compound & symmetry & case & method & remark & specific surface energy [J/m^2] \\
\hline
calcium zinc palladium oxide (Ca7Zn24PdO32) & No. 1 & (001) surface & r²SCAN & - & 0.75 \\
Sc-Zr-Ga compound Sc5Zr5Ga6 & No. 38 & (010) surface & r²SCAN & - & 1.58 \\
CdBiSb & P1 & (101) surface & r2SCAN+rVV10 & - & 0.46 \\
AlGa7Ag16B8S32 & No. 82 & (110) surface & r²SCAN & - & 0.38 \\
CuSbSe & No. 62 & (011) surface & r2SCAN+rVV10 & - & 0.52 \\
alpha-Ti2O3 & - & (11-23) surface & r²SCAN & - & 1.56 \\
sodium tin selenide (Na2Sn2Se3) & No. 14 & (101) surface & r2SCAN+rVV10 & - & 0.38 \\
scandium copper silicide (Sc3CuSi2) & No. 62 & (101) surface & r²SCAN & - & 1.42 \\
Ag2SiTe2Se & No. 44 & (110) surface & r2SCAN+rVV10 & - & 0.29 \\
GdScO3 & Pnma & (100) surface & r2SCAN+rVV10 & - & 1.59 \\
In-Sn-Bi compound In5Sn2Bi5 & No. 12 & (10-1) surface & r2SCAN+rVV10 & - & 0.41 \\
Ta-Ni-Ru compound Ta2Ni3Ru3 & No. 187 & (0001) surface & r²SCAN & - & 2.55 \\
cubic perovskite SrSiO3 & - & (210) surface & r²SCAN & - & 0.59 \\
Sr-Pd-Ga compound SrPd6Ga4 & No. 187 & (0001) surface & r²SCAN & - & 1.26 \\
NiGeAs & No. 31 & (110) surface, NM calculation & r²SCAN & - & 0.89 \\
cubic perovskite MoBaO3 & No. 221 & (211) surface & r²SCAN & - & 1.37 \\
Zr-Ag compound Zr3Ag4 & No. 139 & (110) surface & r²SCAN & - & 1.47 \\
InSb3Se6 & No. 11 & (10-3) surface & r2SCAN+rVV10 & - & 0.28 \\
YScO2 & R-3m & (02-21) surface & GGA-PBEsol & perhaps lowered by a distortion & 1.10 \\
Mg-Ga-Sn compound Mg6GaSn2 & No. 71 & (110) surface & r²SCAN & - & 0.60 \\
Cu2GeTeS2 & No. 36 & (001) surface & r²SCAN & may be polar & 0.37 \\
Co-Pd compound Co4Pd3 & No. 139 & (105) surface & r²SCAN & - & 1.87 \\
CsTeF5 & No. 57 & (111) surface & r2SCAN+rVV10 & - & 0.19 \\
titanium oxide (Ti6O) & No. 162 & (2-1-11) surface & r²SCAN & - & 2.04 \\